Simulation summary

Within r2SCAN+rVV10, the isolated Cu adatom on Ti(0001) at an A step (square microfacet) (remark: this method missed its lab check on metal adatoms) is found to have a ΔE_ads at the bottom of the step, from the free atom (negative for exothermic adsorption) of -4.350 eV.
a single tin adatom at the B-type step edge, with its triangular microfacet, on zinc (0001) was studied in r2SCAN+rVV10 (remark: this method missed its lab check on metal adatoms), where its ΔE_ads at the bottom of the step, from the free atom (negative for exothermic adsorption) equals -3.487 eV.
a single Pd adatom at a densely packed step edge of Ni(100) was studied in RPBE (remark: the same calculation in r2SCAN+rVV10 missed its lab check on metal adatoms), where its ΔE_ads at the bottom of the step, from the free atom (negative for exothermic adsorption) equals -3.372 eV.
Within RPBE, a single Ni adatom at an A step (with a square microfacet) of Rh(111) (remark: the same calculation in r2SCAN+rVV10 missed its lab check on metal adatoms) is found to have a ΔE_ads at the bottom of the step, from the free atom (negative for exothermic adsorption) of -4.034 eV.
a single Zn adatom at a densely packed step edge of Mo(110) was studied in RPBE (remark: the same calculation in r2SCAN+rVV10 missed its lab check on metal adatoms), where its ΔE_ads at the bottom of the step, from the free atom (negative for exothermic adsorption) equals -1.581 eV.
Within r2SCAN+rVV10, a single Co adatom at a B step (with a triangular microfacet) of Ag(111) (remark: this method missed its lab check on metal adatoms) is found to have a ΔE_ads at the bottom of the step, from the free atom (negative for exothermic adsorption) of -3.328 eV.
a single Pd adatom at a B step (with a triangular microfacet) of Hf(0001) was studied in RPBE (remark: the same calculation in r2SCAN+rVV10 missed its lab check on metal adatoms; the program warned about an electronic state), where its ΔE_ads at the bottom of the step, from the free atom (negative for exothermic adsorption) equals -4.715 eV.
Within r2SCAN+rVV10, Al/Al(111), single adatom at a B-type step with alternating Al and W edge atoms (remark: this method missed its lab check on metal adatoms; the added element's arrangement is assumed) is found to have a ΔE_ads at the bottom of the step, from the free atom (negative for exothermic adsorption) of -4.030 eV.
a single Sb adatom at a densely packed step edge of Ta(110) was studied in r2SCAN+rVV10 (remark: not checked against measurements; the slab's magnetism may be an artefact), where its ΔE_ads at the bottom of the step, from the free atom (negative for exothermic adsorption) equals -5.565 eV.
a single Mo adatom at a densely packed step edge of Pt(100) was studied in PBEsol (remark: the same calculation in r2SCAN+rVV10 missed its lab check on metal adatoms; the adatom is metastable, as it's lower once it enters or rearranges the surface; functionals disagree on its spin), where its ΔE_ads at the bottom of the step, from the free atom (negative for exothermic adsorption) equals -6.947 eV.
Within r2SCAN+rVV10, the isolated Zn adatom on Co(0001) at an A step (square microfacet) (remark: this method missed its lab check on metal adatoms) is found to have a ΔE_ads at the bottom of the step, from the free atom (negative for exothermic adsorption) of -2.149 eV.